1. Na3Cd2IrO6 (C2/m): r2SCAN Bader volume averaged over Na sites 8.0 Å³, Bader volume averaged over Cd sites 14.7 Å³, Bader volume averaged over Ir sites 11.5 Å³, Bader volume averaged over O sites 13.8 Å³
2. Tl$_3$Hg$_2$ZnF$_9$ (P$\bar{3}$m1): r2SCAN Bader volume averaged over Tl sites 28.0 Å³, Bader volume averaged over Hg sites 16.9 Å³, Bader volume averaged over Zn sites 8.2 Å³, Bader volume averaged over F sites 13.9 Å³
3. Sr$_2$RhPdAl$_4$ (Amm2): r2SCAN Bader volume averaged over Sr sites 20.6 Å³, Bader volume averaged over Rh sites 36.7 Å³, Bader volume averaged over Pd sites 34.3 Å³, Bader volume averaged over Al sites 16.6 Å³
4. HfPdAl$_2$ (P4/mmm): r2SCAN Bader volume averaged over Hf sites 17.8 Å³, Bader volume averaged over Pd sites 22.9 Å³, Bader volume averaged over Al sites 12.2 Å³
5. Rb2Cu2SeS (Amm2): r²SCAN+rVV10 Bader volume averaged over Rb sites 30.3 Å³, Bader volume averaged over Cu sites 20.0 Å³, Bader volume averaged over Se sites 42.1 Å³, Bader volume averaged over S sites 38.0 Å³
6. BaPtAuSn2 (P4/nmm): r2SCAN Bader volume averaged over Ba sites 26.0 Å³, Bader volume averaged over Pt sites 28.1 Å³, Bader volume averaged over Au sites 26.5 Å³, Bader volume averaged over Sn sites 22.6 Å³
7. Y$_6$PdSe$_5$ (C2/m): r2SCAN Bader volume averaged over Y sites 16.0 Å³, Bader volume averaged over Pd sites 34.8 Å³, Bader volume averaged over Se sites 31.9 Å³
8. RbAgPb$_2$Br$_6$ (R3): r²SCAN+rVV10 Bader volume averaged over Rb sites 28.7 Å³, Bader volume averaged over Ag sites 21.4 Å³, Bader volume averaged over Pb sites 25.7 Å³, Bader volume averaged over Br sites 40.1 Å³
9. Ce3AgGeS7 (P63): r2SCAN Bader volume averaged over Ag sites 17.7 Å³, Bader volume averaged over Ce sites 20.1 Å³, Bader volume averaged over Ge sites 12.0 Å³, Bader volume averaged over S sites 26.2 Å³
10. m-TaS$_3$: r²SCAN+rVV10 Bader volume averaged over Ta sites 11.6 Å³, Bader volume averaged over S sites 21.1 Å³
11. Y$_2$(SO$_4$)$_3$ (C2/c): r2SCAN Bader volume averaged over Y sites 12.2 Å³, Bader volume averaged over S sites 3.4 Å³, Bader volume averaged over O sites 15.1 Å³
12. Sr$_4$Zn$_2$Ga (R$\bar{3}$m): r2SCAN Bader volume averaged over Sr sites 25.4 Å³, Bader volume averaged over Zn sites 47.4 Å³, Bader volume averaged over Ga sites 39.7 Å³
13. ScMg$_4$Pd$_{15}$ (P4/mmm): r2SCAN Bader volume averaged over Sc sites 9.8 Å³, Bader volume averaged over Mg sites 5.4 Å³, Bader volume averaged over Pd sites 18.3 Å³
14. MgAu$_2$Bi (P4/mmm): r2SCAN Bader volume averaged over Mg sites 5.8 Å³, Bader volume averaged over Au sites 26.3 Å³, Bader volume averaged over Bi sites 25.1 Å³
15. Tl3Cu2CrF9 (C2/m): r²SCAN+U Bader volume averaged over Tl sites 25.0 Å³, Bader volume averaged over Cu sites 10.6 Å³, Bader volume averaged over Cr sites 7.5 Å³, Bader volume averaged over F sites 12.8 Å³
16. LaTiAsO2 (Cmcm): r2SCAN Bader volume averaged over La sites 18.0 Å³, Bader volume averaged over Ti sites 9.0 Å³, Bader volume averaged over As sites 26.7 Å³, Bader volume averaged over O sites 12.8 Å³
17. NdBe$_{13}$ (Fm$\bar{3}$c): r2SCAN Bader volume averaged over Nd sites 18.3 Å³, Bader volume averaged over Be sites 9.1 Å³
18. Tm(OH)2Cl (P21/m): r²SCAN+rVV10 Bader volume averaged over Tm sites 12.2 Å³, Bader volume averaged over O sites 12.6 Å³, Bader volume averaged over H sites 2.1 Å³, Bader volume averaged over Cl sites 25.7 Å³
19. Ca$_2$AlVO$_5$ (Cm): r²SCAN+U Bader volume averaged over Ca sites 11.6 Å³, Bader volume averaged over Al sites 3.6 Å³, Bader volume averaged over V sites 7.6 Å³, Bader volume averaged over O sites 14.6 Å³
20. Mn$_3$Cr$_2$Nb(PO$_4$)$_6$ (P1): r²SCAN+U Bader volume averaged over Mn sites 9.3 Å³, Bader volume averaged over Cr sites 8.8 Å³, Bader volume averaged over Nb sites 9.1 Å³, Bader volume averaged over P sites 2.9 Å³, Bader volume averaged over O sites 15.0 Å³
21. HfNbSn$_4$ (I4/mcm): r2SCAN Bader volume averaged over Hf sites 16.9 Å³, Bader volume averaged over Nb sites 17.4 Å³, Bader volume averaged over Sn sites 26.9 Å³
22. ordered HgTe$_{0.2}$Se$_{0.8}$ (P3m1): r²SCAN+rVV10 Bader volume averaged over Hg sites 27.8 Å³, Bader volume averaged over Te sites 37.2 Å³, Bader volume averaged over Se sites 31.2 Å³
23. BaCrSe$_3$ (C222$_1$): r²SCAN+rVV10 Bader volume averaged over Ba sites 26.7 Å³, Bader volume averaged over Cr sites 10.2 Å³, Bader volume averaged over Se sites 29.0 Å³
24. Rh$_5$Ir$_4$Cu (P4/mmm): r2SCAN Bader volume averaged over Rh sites 13.4 Å³, Bader volume averaged over Ir sites 14.8 Å³, Bader volume averaged over Cu sites 10.9 Å³
25. CaMgNi (P$\bar{6}$2m): r2SCAN Bader volume averaged over Ca sites 14.9 Å³, Bader volume averaged over Mg sites 10.1 Å³, Bader volume averaged over Ni sites 37.7 Å³
26. Y$_2$FeCo$_3$ (P6$_3$/mmc): r2SCAN Bader volume averaged over Y sites 14.8 Å³, Bader volume averaged over Fe sites 15.8 Å³, Bader volume averaged over Co sites 16.8 Å³
27. FeCoP2 (P21/m): r2SCAN Bader volume averaged over Fe sites 9.1 Å³, Bader volume averaged over Co sites 9.5 Å³, Bader volume averaged over P sites 13.0 Å³
28. Rb$_3$AuHCl (P2$_1$/m): r²SCAN+rVV10 Bader volume averaged over Rb sites 29.7 Å³, Bader volume averaged over Au sites 51.2 Å³, Bader volume averaged over H sites 21.9 Å³, Bader volume averaged over Cl sites 40.0 Å³
29. KCm$_2$NbO$_6$ (C2/m): r2SCAN Bader volume averaged over K sites 17.5 Å³, mean Bader volume per curium atom 17.3 Å³, Bader volume averaged over Nb sites 10.4 Å³, Bader volume averaged over O sites 14.5 Å³
30. Y$_4$AuC$_2$Sb (P$\bar{6}$m2): r2SCAN Bader volume averaged over Y sites 15.2 Å³, Bader volume averaged over Au sites 31.1 Å³, Bader volume averaged over C sites 20.9 Å³, Bader volume averaged over Sb sites 36.7 Å³
31. YPdAg (Cmcm): r2SCAN Bader volume averaged over Y sites 15.6 Å³, Bader volume averaged over Pd sites 24.6 Å³, Bader volume averaged over Ag sites 21.1 Å³
32. Au$_7$GaAl$_2$ (C2/c): r2SCAN Bader volume averaged over Au sites 21.4 Å³, Bader volume averaged over Ga sites 11.9 Å³, Bader volume averaged over Al sites 6.5 Å³